Computed values

Formula	Space group	System	Method	Remark	Result
[SnF2(H2O)]⁰(aq)	-	distorted trigonal pyramidal, singlet	ωB97M-V/SMD//B3LYP-D4 with no outer waters	-	highest occupied orbital eigenvalue εH -9.903 eV; lowest virtual orbital energy εL (possibly a diffuse state) 0.668 eV; solvation free energy (continuum model) -112.9 kJ/mol; electric dipole moment 9.49 D
amorphous Al2O3 surface with an OH density of 7.2 nm⁻²	-	reaction [C4H9O3P]H* + Mo(NtBu)2(NMe2)2 → [C4H9O3P]Mo(NtBu)2(NMe2)* + HNMe2 (Mo(NtBu)2(NMe2)2 = bis(tert-butylimido)bis(dimethylamido)molybdenum) at a full inhibitor layer of butylphosphonic acid (bound by BuPO3H2 + OH* → PC4H10O3* + H2O; 5.4 per nm²), less one molecule per cell,, 1.11 nm² cell, gas at 10 Pa	transition-state theory on r2SCAN+rVV10	not checked against measurements; an upper limit; one patch of a glass that a learned potential made; the reference layer relaxed to a lower form; the slab has a lower form; with estimated vibrations	log10 of the reaction probability at 250 °C 0.0
the gas-phase reaction SiH3Me → SiHMe + H2	-	-	r2SCAN-D4//PBE0-D3(BJ)	-	reaction enthalpy at 298 K 250.7 kJ/mol
diamond cubic silicon	Fd-3m	substitutional Re dopant (Re_Si), charge 0, spin 1/2, about D2d symmetry, nucleus: Si with 3 Si at 2.36 to 2.37 Å and 1 Re at 2.37 Å, 2.37 Å from the atom with the most spin, mean of 4 alike	PBEsol on HSE06 geometries	another electronic state than HSE06's; not a gapped ground state in this method; the isotropic part lacks core polarization	A_iso(²⁹Si) 0.33 MHz; anisotropic ²⁹Si hyperfine constant b (A∥ = a + 2b) 0.15 MHz
the reaction SiHF* → SiF* + H* on Ir(111)	-	-	rev-vdW-DF2	not checked against measurements	reaction energy relative to isolated adsorbed species, without coadsorbate interactions -0.87 eV
the aqueous cleavage of the Hf-O bond of Hf(OH)3-OHf(OH)3 (a cluster model of HfO2) by HF2⁻	-	no further explicit waters, etchant at 1 mol/L, a path on which the metal first binds the new group	PBE0-D3(BJ)/SMD//B3LYP-D4	this method missed its lab check; the change with temperature is unreliable; the metal has fewer neighbors than in many solids, so may react far more easily than its film; the metal may hold too few waters; with so few waters the separated reactants lie too high, so the etchant seems too reactive; ωB97M-V's barriers on metals are below measured ones; forms with a further bridge, which can be much lower, were left out	log10 of the Eyring rate constant per bond (s⁻¹) at 80 °C and 1 M etchant 4.2
Si–N bond cleavage in SiH2(NH2)–NHSiH3 (cluster model of H-rich nitride or polysilazane) by HF with H3O⁺ in aqueous solution	-	3 further explicit waters, etchant at 1 mol/L, its parts already together, associative path	DLPNO-CCSD(T)/CBS//B3LYP-D4 plus ωB97M-V/SMD solvation	this method missed its lab check; in ωB97M-V/SMD it lies below a neighboring minimum, so is no barrier from that side	Gibbs free energy of the fourth transition state (H transfer) relative to the separated reactants at 25 °C -72.4 kJ/mol
clean amorphous InGaZnO4	-	C atom (in C2H6Ga; bonded to 3 H and Ga; C-Ga 1.96 Å) of reacted GaMe3 (split into C2H6Ga (on O) and CH3 (on Ga)), coverage 0.86 per nm²	r2SCAN+rVV10	one small patch, and a learned potential made the glass; other products may be lower	C-H bond distance 1.09 angstrom; vertical distance above the highest heavy atom of the adsorbate-free surface 1.0 angstrom
amorphous In-Ga-Zn oxide (In:Ga:Zn = 1:3:6)	-	O atom (of those within 4 Å) whose 1s level changes most at an O vacancy holding one H (charge -1; with two electrons trapped on metals)	LAK ΔSCF on r2SCAN geometries	not checked against measurements; a learned potential made the glass; some sites may ionize in a larger cell; some sites aren't minima in HSE06; some sites include a lasting rearrangement of the glass; most sites are probably less stable than at charge +1	1σ scatter in ΔEB(O 1s) over 12 sites 0.45 eV
free pair of neutral vanadium and rhodium atoms	-	lowest electronic state found, spin-unrestricted	scalar-relativistic MP2	less sure, as one determinant describes the pair poorly; unlike r2SCAN's	2M_S at R = 1.6 Å 0.00; 2M_S at R = 1.8 Å 0.00
an N dangling bond (backed by three Ga) near the interface of SiO2 on the polar faces of GaN	-	1.1 Å into the GaN from interface 2, the N face, (000-1), of GaN against SiO2	HSE06	one site in one model; this method failed its lab check on Si and SiC	thermodynamic charge-state transition energy (0/-1) from the valence band top of GaN 1.71 eV; trap level (0/-1) below EC of GaN 1.50 eV; (0/-1) charge transition level above the VBM of amorphous SiO2 2.77 eV; thermodynamic transition level (0/-1), energy below the conduction band minimum of amorphous SiO2 4.70 eV
Al_Hf substitutional defect in the Mo(110)/m-HfO2(010)/Mo(110) heterostructure	-	2.9 Å from the electrode's outer plane at interface 1, at a site bonded to 1 Mo + 5 O, 9.4×10¹³ per cm²	r²SCAN	one site in one model; includes another atom's leaving its site	change in the electrode's Bader electron count caused by the defect -0.46; closest-neighbor bond length of the Al atom, to O 1.82 angstrom; Bader effective charge of the Al atom (negative = electrons gained) 2.58 e